Within GGA-PBE, rhombohedral Tm2Pd3PtSn2 (R3m, #160) is found to have a shear modulus of 22 GPa and a Young's modulus (Y) of 62 GPa. hexagonal La3Mg4Ag2 (P-6, #174) was studied in GGA-PBE, where its shear modulus equals 12 GPa and its Young's modulus (Y) equals 34 GPa. Within r2SCAN meta-GGA, Sc4Sb2O (I4/mmm) is found to have a shear modulus of 43 GPa and a Young's modulus (Y) of 112 GPa. tetragonal BaLaMn2O6 (P4/mmm, #123) was studied in r2SCAN meta-GGA, where its shear modulus equals 107 GPa and its Young's modulus (Y) equals 268 GPa. orthorhombic Ba3ThSe7 (Imm2, #44) was studied in r²SCAN+rVV10, where its shear modulus equals 21 GPa and its Young's modulus (Y) equals 55 GPa. Within r2SCAN meta-GGA, hexagonal Pd6Sn2Sb (P-62m, #189) is found to have a shear modulus of 36.1 GPa and a Young's modulus (Y) of 100 GPa. orthorhombic YAg4Si2 (Cmmm, #65) was studied in r2SCAN meta-GGA, where its shear modulus equals 41.9 GPa and its Young's modulus (Y) equals 111 GPa. Within r2SCAN meta-GGA, cubic Ba2VMoO6 (Fm-3m, #225) is found to have a shear modulus of 101 GPa and a Young's modulus (Y) of 247 GPa. Within r2SCAN meta-GGA, rhombohedral NiCoF6 (R-3, #148) is found to have a shear modulus of 47 GPa and a Young's modulus (Y) of 108 GPa. Within GGA-PBE, ErMgSn (I4/mmm) is found to have a shear modulus of 37 GPa and a Young's modulus (Y) of 91 GPa. Within r²SCAN+rVV10, Cs2Nb3Re3Se6 (P-6) is found to have a shear modulus of 20 GPa and a Young's modulus (Y) of 50 GPa. Within r2SCAN meta-GGA, monoclinic Sr2Mg(BO3)2 (C2/m, #12) is found to have a shear modulus of 55 GPa and a Young's modulus (Y) of 142 GPa. alpha-Li3BN2 was studied in r2SCAN meta-GGA, where its shear modulus equals 52 GPa and its Young's modulus (Y) equals 126 GPa. Within r2SCAN meta-GGA, cubic ScBe2 (Fd-3m, #227) is found to have a shear modulus of 77 GPa and a Young's modulus (Y) of 182 GPa. Within r2SCAN meta-GGA, Li4MoO5 (I4/m) is found to have a shear modulus of 79.4 GPa and a Young's modulus (Y) of 187 GPa. tetragonal Cu4Ga (I4/m, #87) was studied in r2SCAN meta-GGA, where its shear modulus equals 38 GPa and its Young's modulus (Y) equals 106 GPa.